1. KCu2Se2 in I4/mmm: r2SCAN+rVV10 enthalpy of formation -0.64 eV atom⁻¹
2. Pd5B2 in C2/c: r²SCAN mass per unit volume 10.58 g/cm3, energy relative to the most stable decomposition products 8 meV per atom, cohesive energy (E_coh) 4.96 eV atom⁻¹, total density of states (TDOS) at EF 0.31 per eV per atom; vs expt.: density 10.684 g/cm³ (X-ray)
3. W4Mo5 in I4/mmm: r²SCAN enthalpy of formation 0.00 eV atom⁻¹
4. (101) Ag7AuTa4Nb4O24 surface in I4mm: r²SCAN surface energy γ 0.97 J m-2